DFT results

With DFT (r2SCAN), we obtain for LiLuPd2 in I4/mmm a magnetic moment of 0.00 μ_B/atom.

Calculations on CaGeAs in Cmcm, no. 63 with DFT (r2SCAN) yield a bandwidth of hyperbolic dispersion of 1.33 eV, a chroma C* of 2, a perceptual lightness L* of 59, a color coordinate a* of 0.00, a colour coordinate b* of -2 and a lowest principal plasma energy of 1.42 eV.

With DFT (r2SCAN), we obtain for Zn₂H₄C(CO₃)₂ in Cm, no. 8 an atomic volume of 10.4 Å³ per atom.

Calculations on MgInF3 in Pm-3m with DFT (r2SCAN) yield a theoretical E_g of 3.15 eV.

Calculations on BeCsF₃ in Cmc2₁, no. 36 with DFT (r2SCAN) yield a slope of wavenumber versus pressure for the highest mode at the Brillouin zone centre of 15.47 cm⁻¹ per GPa, a mode Grüneisen parameter γ_i for the highest zone-centre optical mode of 0.31, a pressure slope dν/dP of the highest-wavenumber Raman band of 15.47 cm⁻¹ per GPa, a min. mode Gruneisen parameter at Γ (wavenumbers over 50 cm⁻¹) of -0.01, a bulk modulus K under hydrostatic loading of 18 GPa and a highest zone-centre vibrational wavenumber excluding the longitudinal-optical (LO) shift of 919 cm⁻¹.

With r2SCAN+rVV10, we obtain for ThSbAs in I4/mmm, no. 139 a signed distance to the hull of all other phases (positive above) of 26 meV per atom and an electronic DOS g(E_F) of 0.26 per eV per atom.

Calculations on PdCs₂H₄ in I4/mmm, no. 139 with hybrid DFT (HSE06) yield a theoretical E_g of 3.66 eV.

With r2SCAN, for the best-conducting or the mean polarisation, we obtain for Pd₂Sb in I4/mmm, no. 139 a lowest plasmon energy (best-conducting or mean polarization) of 13.91 eV.